First-principles data

Q: What does r²SCAN give for ZnCdHgS3 in Cc, monoclinic?
A: The hole mass (harmonic mean over directions) is 0.337 m_e, the shear modulus (Hill average) is 20.95 GPa, the Young's modulus (Hill average) is 56.76 GPa, the energy of mixing from Cd2HgS3 and Zn2HgS3 in the Cmc21 structure is 1.452 meV/atom, the Poisson's ratio (Hill average) is 0.355 and the longitudinal speed of sound in a polycrystal is 4.075 km/s.

Task: estimate the WC result for SiC in P42/mnm, tetragonal.
Answer: hole mass (harmonic mean over directions) 0.571 m_e
In experiments on SiC (phase not stated), the hole mass is 1 m_e (mean value).

Q: What does AM05 give for GeGaF5 in C2/c, monoclinic (remark: doubtful)?
A: The hole mass (harmonic mean over directions) is 8.359 m_e.

Q: What does PBEsol+D3 give for LuInI6 in C2, monoclinic?
A: The hole mass (harmonic mean over directions) is 0.980 m_e.

Task: estimate the vdW-DF-cx result for CsVN2 in Fd-3m, cubic (remark: doubtful).
Answer: hole mass (harmonic mean over directions) 0.259 m_e

Q: What does GAM give for Tl2Pb2Se3 in C2/m, monoclinic?
A: The hole mass (harmonic mean over directions) is 0.210 m_e.

Task: estimate the r²SCAN result for Ga4Al2PSb5 in R3, rhombohedral.
Answer: hole mass (harmonic mean over directions) 0.135 m_e

Task: estimate the r2SCAN-L result for Ca4N2BrI in R-3m, rhombohedral (remark: doubtful).
Answer: hole mass (harmonic mean over directions) 0.894 m_e

Q: What does r²SCAN give for Ca2Al2SiGeO8F2 in C2?
A: The hole mass (harmonic mean over directions) is 2.514 m_e, the shear modulus (Hill average) is 73.15 GPa, the Young's modulus (Hill average) is 185.2 GPa, the energy of mixing from CaAlSiO4F and CaAlGeO4F in the C2/c structure is 3.647 meV/atom, the Poisson's ratio (Hill average) is 0.266 and the longitudinal speed of sound in a polycrystal is 7.817 km/s.

Task: estimate the PBEsol result for Zn2Cd3STe4 in Cm, monoclinic (remark: doubtful: it relaxed to a cell whose proportions differ from the given one's by over 8%).
Answer: hole mass (harmonic mean over directions) 0.409 m_e

Task: estimate the PBEsol result for Cd2Zn2Te3S in Cm (remark: doubtful: the gap is so narrow that the bands may be inverted).
Answer: hole mass (harmonic mean over directions) 0.181 m_e

Q: What does r2SCAN+D3(BJ) give for a 2D sheet of Ga3SeS2 in Cm, monoclinic (1-layer) (remark: doubtful)?
A: The hole mass (harmonic mean over directions) is 5.319 m_e.

Task: estimate the LDA result for a 2D sheet of CaZnAsCl in R-3m, rhombohedral (2 monolayers).
Answer: hole mass (harmonic mean over directions) 0.220 m_e

Task: estimate the SOGGA result for RbKCdO2 in I4mm, tetragonal.
Answer: hole mass (harmonic mean over directions) 2.131 m_e

Task: estimate the r²SCAN result for BeCdZnTe3 in P3m1, trigonal.
Answer: hole mass (harmonic mean over directions) 0.300 m_e

Task: estimate the r²SCAN result for CaMnCl6 in C2, monoclinic (remark: doubtful).
Answer: hole mass (harmonic mean over directions) 2.738 m_e